DFT results

Tl3SbSe3 in P213 / r²SCAN+rVV10 / electron DOS effective mass 2.5 m_0 / N$_C$ (300 K) 9.8e+19 per cm³ / splitting between the lowest and second-lowest conduction bands 0.00 eV / hole effective mass 1.4 m_0 / valence-band density-of-states effective mass 3.9 m_0 / effective density of states in the valence band at 300 K 1.9e+20 per cm³
MgTmNaCl$_6$ in P$\bar{3}$1c / r²SCAN+rVV10 / electron DOS effective mass 7.8 m_0 / N$_C$ (300 K) 5.4e+20 per cm³ / splitting between the lowest and second-lowest conduction bands 0.00 eV / hole effective mass 3.1 m_0 / valence-band density-of-states effective mass 7.4 m_0 / effective density of states in the valence band at 300 K 5.1e+20 per cm³
W2MoTe2Se4 in P3m1 / r²SCAN+rVV10 / electron DOS effective mass 1.6 m_0 / N$_C$ (300 K) 4.9e+19 per cm³ / splitting between the lowest and second-lowest conduction bands 0.26 eV / hole effective mass 0.88 m_0 / valence-band density-of-states effective mass 1.7 m_0 / effective density of states in the valence band at 300 K 5.6e+19 per cm³
Cs$_4$ZnSb$_2$ in No. 166 / r²SCAN+rVV10 / electron DOS effective mass 0.30 m_0 / N$_C$ (300 K) 4.1e+18 per cm³ / splitting between the lowest and second-lowest conduction bands 0.76 eV / hole effective mass 1.6 m_0 / valence-band density-of-states effective mass 3.2 m_0 / effective density of states in the valence band at 300 K 1.4e+20 per cm³